{"formula": "C13H9N3O6S4", "sg": "P-1, #2", "xc": "r2SCAN+rVV10", "mean Bader charge (C) [e]": -0.03, "mean Bader charge (H) [e]": 0.13, "mean Bader charge (O) [e]": -0.49, "mean Bader charge (N) [e]": 0.36, "mean Bader charge (S) [e]": 0.27}
{"formula": "Sr6Ag5Zn", "sg": "Cmmm", "xc": "r2SCAN", "colour CIELAB (L*)": 70, "colour CIELAB (a*)": 1, "colour CIELAB (b*)": -10, "colour CIELAB (C*)": 10}
{"formula": "CrMg3N4", "sg": "Pmn2_1, #31", "xc": "r2SCAN", "shear modulus [GPa]": 59.8, "Young's modulus [GPa]": 156, "Poisson ratio": 0.31, "density [g/cm³]": 3.14, "hydrostatic bulk modulus [GPa]": 134, "universal anisotropy index": 0.13}
{"formula": "ZnBa2F6", "sg": "I4/mmm, #139", "xc": "r2SCAN", "gap slope with pressure [meV/GPa]": 46.9, "theoretical gap slope with log volume [eV]": -3.13, "theoretical least direct gap slope with log volume [eV]": -2.26, "hydrostatic bulk modulus [GPa]": 66.7}
{"formula": "C10H12BrNO3", "sg": "P2_1, #4", "xc": "r2SCAN+rVV10", "hole mass (at 10° from the normal to the ab plane) [m_e]": 7.2, "hole mass (along b) [m_e]": 13, "hole mass (at 10° from a) [m_e]": 22}
{"formula": "Ga4V2Er", "sg": "I4/mmm, #139", "xc": "r2SCAN", "elastic constant (C11) [GPa]": 207, "elastic constant (C12) [GPa]": 89.2, "elastic constant (C13) [GPa]": 40.7, "elastic constant (C33) [GPa]": 193, "elastic constant (C44) [GPa]": 65.1, "elastic constant (C66) [GPa]": 106}
{"formula": "CsSrN9", "sg": "C2/c, #15", "xc": "r2SCAN shifted to the HSE06 gap", "onset of direct absorption at 1 per μm [eV]": 5.36, "theoretical onset above band gap [eV]": 0.27, "onset of direct absorption at 10 per μm [eV]": 5.43, "direct absorption at 589 nm [per μm]": 0.00, "efficiency of an ideal solar cell 0.5 μm thick by direct absorption [%]": 0.0}
{"formula": "PaCs3F8", "sg": "C2/c, #15", "xc": "r2SCAN", "formation energy [eV/atom]": -3.64}
{"formula": "AlAgPd2", "sg": "P4/mmm, #123", "xc": "r2SCAN", "field gradient Vzz (Pd) [×10²¹ V/m²]": 2.38, "field gradient's asymmetry (Pd)": 0.00, "quadrupole coupling size (Pd) [MHz]": 38.0, "highest NQR line (Pd) [MHz]": 11.4, "field gradient Vzz (Ag) [×10²¹ V/m²]": -1.64, "field gradient's asymmetry (Ag)": 0.00}
{"formula": "Sc2HfZr3N6", "sg": "C2/m", "xc": "r2SCAN", "formation energy [eV/atom]": -2.05}
{"formula": "Tl2ScPuS4", "sg": "P2/m", "xc": "r2SCAN+rVV10", "sizes of spin moments (with spin-orbit coupling, Pu) [μB]": 4.49}
{"formula": "Pd4SrP2", "sg": "Cmmm, #65", "xc": "r2SCAN", "permittivity at 633 nm (ε1)": -1.5, "permittivity at 633 nm (ε2)": 14}
{"formula": "V3RbCs2F12", "sg": "P-1, #2", "xc": "r2SCAN+U", "distance to the next valence band of its spin [eV]": 0.04}
{"formula": "Ba3Mo2O8", "sg": "C2", "xc": "r2SCAN+U", "elastic constant (C46) [GPa]": -11.7}
{"formula": "Rh4Mn3Nb", "sg": "P4/mmm, #123", "xc": "r2SCAN with spin–orbit coupling", "magnetic anisotropy constant [MJ/m³]": 0.38, "magnetic anisotropy energy [meV per magnetic atom]": 0.093, "magnetic anisotropy field [T]": 0.68, "magnetic hardness parameter": 0.49, "bound on the energy product [kJ/m³]": 398, "spin magnetisation [T]": 1.42}
{"formula": "Ga9Ag2La3", "sg": "Immm, #71", "xc": "r2SCAN", "resistivity times mean free path along worst axis [×10⁻¹⁶ Ω m²]": 28.7}